crystal, symmetry, case, theory, remark, result
cyclo-CH(SiH2)CHCHCHCH adsorbed on the Co/Si-terminated CoSi(100) surface, -, -, optB88-vdW//rev-vdW-DF2, the same calculation in rev-vdW-DF2 missed its lab check, "formation energy (against SiH4(g), CH4(g) and H2(g)) 3.65 eV"
SiClF adsorbed on the Si-terminated CoSi2(111) surface, -, -, optB88-vdW//rev-vdW-DF2, the same calculation in rev-vdW-DF2 missed its lab check, "formation energy (against HF(g), SiH4(g), HCl(g) and H2(g)) -2.78 eV"
adsorbed Ru(CO) on Ru(10-15), -, -, rev-vdW-DF2, this method missed its lab check, "formation energy (against Ru(s), CH4(g), H2O(g) and H2(g)) 1.06 eV"
SiBrCl2/C54-TiSi2(111) (Si-terminated), -, -, rev-vdW-DF2, this method missed its lab check, "formation energy (against HCl(g), SiH4(g), HBr(g) and H2(g)) -3.30 eV"
chlorine substituting for oxygen in amorphous indium gallium zinc oxide (In:Ga:Zn = 1:1:2), -, "O site with d(O–Ga) = 1.90 Å, d(O–Zn) = 2.08, 2.25 Å and d(O–In) = 2.09 Å in the defect-free cell, ε_F at CBM, μ = ½E(Cl2) and ½E(O2)", r2SCAN meta-GGA, a learned potential made the glass; not checked against measurements; one site in one model; in a larger cell the conduction band may take its electrons; includes a lasting rearrangement of the glass, formation energy (charge -1) 2.57 eV
SiClI2 adsorbed on Ni/Si-terminated NiSi(111), -, -, r²SCAN+rVV10//rev-vdW-DF2, the same calculation in rev-vdW-DF2 missed its lab check, "formation energy (against HCl(g), SiH4(g), HI(g) and H2(g)) -3.85 eV"
Ir(CH3C(O)CC(CH3)O)(acac)2 adsorbed on Ir(111) precovered with 23.6 B per nm², -, "1.61 nm² cell, acac: acetylacetonate", r²SCAN+rVV10//rev-vdW-DF2, "the same calculation in rev-vdW-DF2 missed its lab check on clean surfaces; the surface itself rearranges; the layer rearranges into a higher form than its reference, and a lower one may exist; the search may have missed a lower arrangement of the layer", "formation energy (against Ir(s), CH4(g), H2O(g) and H2(g)) 15.06 eV; change in adsorption energy from the clean surface (positive if weaker) -0.68 eV"
c-CCCH2CH2CHCHCH2CH/Rh(211), -, -, optB88-vdW//rev-vdW-DF2, the same calculation in rev-vdW-DF2 missed its lab check, formation energy (against CH4(g) and H2(g)) 6.40 eV
N2 interstitial in amorphous In-Zn oxide with a cation ratio of In:Zn = 1:5, -, "at a site beside a void where it rests at charge 0 as an N2 molecule, with N bonded to Zn at 2.46 Å, and N bonded to Zn at 2.18 Å, Fermi level at the conduction band minimum, against N2 gas", DD-PBE0, a learned potential made the glass; not checked against measurements; without dispersion; one site in one model; includes a lasting rearrangement of the glass, formation energy (charge 0) 1.91 eV
Ti(HN(CH3)2)(N(CH3)2)(NH) adsorbed on N/Ti-terminated TiN(100), -, -, optB88-vdW//rev-vdW-DF2, the same calculation in rev-vdW-DF2 missed its lab check, "formation energy (against Ti(s), CH4(g), NH3(g) and H2(g)) 0.72 eV"
N2 as a molecular interstitial in an amorphous Ga2O3 matrix, -, "void-adjacent site where it sits as molecular N2 in charge state 0, neither N bonded to a metal, E_F at the CBM, relative to N2 gas", HSE06 (relaxed in HSE06), a learned potential made the glass; not checked against measurements; without dispersion; one site in one model, formation energy (charge 0) 0.83 eV
single N2 molecule in an interstitial position in amorphous InGaZnO4 cooled from the melt at 270 K/ps, -, "mean over positions adjacent to cavities, electron chemical potential at the CBM, measured from N2 gas", r2SCAN meta-GGA, a learned potential made the glass; not checked against measurements; without dispersion, formation energy (charge 0) 0.47 eV
BHOH adsorbed on Mo(321), -, -, rev-vdW-DF2, this method missed its lab check, "formation energy (against BH3(g), H2O(g) and H2(g)) -3.30 eV"
a-In-Ga-Zn-O (In:Ga:Zn = 2:3:1) containing an F_i defect, -, "at a site where it rests at charge -1 as a fluoride ion, with F bonded to In at 2.21 Å, In at 2.23 Å, In at 2.44 Å, In at 2.46 Å, Fermi level at the conduction band minimum, against ½F2", DD-PBE0, a learned potential made the glass; not checked against measurements; one site in one model, formation energy (charge -1) -3.37 eV
O2 interstitial in amorphous In-Zn oxide with a cation ratio of In:Zn = 1:1, -, "at a site beside a void where it rests at charge 0 as a triplet O2 molecule, with O bonded to Zn at 2.39 Å, and O bonded to Zn at 2.46 Å, Fermi level at the conduction band minimum, against O2 gas", HSE06 hybrid DFT, "a learned potential made the glass; not checked against measurements, and a related check on crystals missed; without dispersion; one site in one model; includes a lasting rearrangement of the glass", formation energy (charge -2) 0.58 eV
TaSi2, P6222, "neutral Si vacancy, rich limits set by the pure elements or spontaneous vacancies, ignoring other compounds", r2SCAN meta-GGA, not checked against measurements, formation energy (Ta-rich) 1.30 eV; formation energy (Si-rich) 1.99 eV
Cl on O's site in amorphous In-Ga-Zn oxide (In:Ga:Zn = 5:1:6), -, "mean over sites, Fermi level at the conduction band minimum, against ½Cl2 and ½O2", HSE06 hybrid DFT, "a learned potential made the glass; not checked against measurements; the sites that gave a value needn't be typical; some sites trap no further electrons; some of its traps are shallow in r2SCAN, and may ionise in a larger cell", formation energy (charge -1) 3.31 eV
interstitial C near the interface of SiO2 on the polar faces of 4H-SiC, -, "0.9 Å into the amorphous SiO2 from interface 2, the C face, (000-1), of 4H-SiC against SiO2, bonded to 2 O + 1 Si at charge +1, bonded to 2 O + 2 Si at charge -2, Fermi level at the VBM of 4H-SiC, against graphite", HISS, one site in one model; includes a wider rearrangement of the stack; the defect moves or rebonds away from this site; not checked against measurements, formation energy (charge +1) 2.36 eV
chlorine interstitial (Cl_i) in amorphous In-Zn oxide with In:Zn = 5:1, -, "site where it relaxes to chloride at q = -1, with Cl–In bonds of 2.55 and 2.89 Å, Fermi level at the CBM, referenced to ½Cl2", HSE06 hybrid DFT, a learned potential made the glass; not checked against measurements; one site in one model, formation energy (charge -1) -0.57 eV
adsorbed CH3C(C)(CH3)NH2 on Ni(111), -, -, r²SCAN+rVV10//rev-vdW-DF2, the same calculation in rev-vdW-DF2 missed its lab check, "formation energy (against CH4(g), NH3(g) and H2(g)) 3.01 eV"
nitrogen substituting for oxygen in amorphous indium gallium zinc oxide (In:Ga:Zn = 2:2:1), -, "on a threefold O site with Ga (1.82, 1.86 Å) and Zn (1.95 Å) neighbors in the defect-free host, Fermi energy at the conduction band edge, with respect to ½N2 and ½O2", DD-PBE0, "a learned potential made the glass; not checked against measurements, and a related check on crystals missed; one site in one model", formation energy (charge +1) 5.85 eV; formation energy (charge -1) 3.99 eV
Ru(acac) adsorbed on Al-terminated RuAl(100), -, acac: acetylacetonate, optB88-vdW//rev-vdW-DF2, the same calculation in rev-vdW-DF2 missed its lab check, "formation energy (against Ru(s), CH4(g), H2O(g) and H2(g)) 3.61 eV"
Cl on O's site in amorphous In-Ga-Zn oxide (In:Ga:Zn = 2:1:2), -, "at an O site originally bonded to Ga at 1.94 Å, Zn at 1.98 Å, Zn at 1.99 Å, In at 2.22 Å, Fermi level at the conduction band minimum, against ½Cl2 and ½O2", DD-PBE0, a learned potential made the glass; not checked against measurements; one site in one model, formation energy (charge +1) 2.40 eV
chlorine incorporated in place of oxygen in an amorphous In-Zn-O network (In-to-Zn ratio of 2 to 1), -, "O site with original O–In bond lengths of 2.10, 2.18, 2.26 and 2.26 Å, E_F at the CBM, referenced to ½Cl2 and ½O2", DD-PBE0, "a learned potential made the glass; not checked against measurements; one site in one model; the ion has left its site, so it's more like an interstitial near a neutral vacancy", formation energy (charge -1) 2.47 eV
a vacancy of Ta in amorphous TaB2, -, mean over sites, RPBE on r²SCAN geometries, not checked against measurements; a learned potential made the glass; sites were chosen for an easy hop of the host's atom, formation energy (against bulk Ta) 2.28 eV
CH3C(CH2)CH2 adsorbed on the Al-terminated θ-CuAl2(001) surface, -, -, rev-vdW-DF2, this method missed its lab check, formation energy (against CH4(g) and H2(g)) 2.57 eV
AlH(N(CH3)2) adsorbed on Al/Co-terminated CoAl(110), -, -, optB88-vdW//rev-vdW-DF2, the same calculation in rev-vdW-DF2 missed its lab check, "formation energy (against Al(s), CH4(g), NH3(g) and H2(g)) -0.71 eV"
interstitial-type H defect near the boundary of non-crystalline Al2O3 on non-crystalline InGa3Zn2O8, -, "depth of 0.6 Å in amorphous InGa3Zn2O8 from interface 1, 1 O neighbor(s) in charge state +1, 1 Ga and 1 Zn neighbor(s) in charge state -1, E_F = E_VBM of a-InGa3Zn2O8, referenced to molecular H2", HSE06 hybrid DFT, one site in one model; its depth differs with its charge; not checked against measurements, formation energy (charge -1) 4.04 eV
chlorine interstitial (Cl_i) in amorphous In-Ga oxide with In:Ga = 1:2, -, "at a site where it relaxes in charge state -1 to a chloride ion with one Cl–Ga bond of 2.38 Å and two Cl–In bonds of 2.55 and 2.75 Å, Fermi level at the CBM, relative to ½Cl2", DD-PBE0, a learned potential made the glass; not checked against measurements; one site in one model; includes a lasting rearrangement of the glass, formation energy (charge -1) -0.99 eV
adsorbed BBr2 on W(110), -, -, rev-vdW-DF2, "this method missed its lab check; some starts fell apart, so it may be short-lived", "formation energy (against HBr(g), BH3(g) and H2(g)) -3.52 eV"
cyclo[C(CH2CH3)(SiCl)CHCHCHCH] adsorbed on RuSi(110) (CsCl structure) with mixed Ru/Si termination, -, -, RPBE//rev-vdW-DF2, the same calculation in rev-vdW-DF2 missed its lab check, "formation energy (against CH4(g), SiH4(g), HCl(g) and H2(g)) 7.37 eV"
an interstitial O2 molecule in amorphous In-Zn oxide (In:Zn = 1:2), -, "at a site beside a void where it rests at charge 0 as a triplet O2 molecule, with O bonded to In at 2.38 Å, and O bonded to In at 2.57 Å, Fermi level at the conduction band minimum, against O2 gas", HSE06 hybrid DFT, "a learned potential made the glass; not checked against measurements, and a related check on crystals missed; without dispersion; one site in one model", formation energy (charge 0) 1.46 eV; formation energy (charge -1) 0.53 eV; formation energy (charge -2) 0.55 eV